First-principles data

crystal & symmetry & theory & remark & enthalpy of mixing ΔH_mix from the Pbcn end members BiVO4 and SbVO4 [meV atom⁻¹] \\
\hline
BiSb3V4O16 & #3 & GGA-PBEsol & doubtful: the cell and its end members may not have kept one structure & 0.950 \\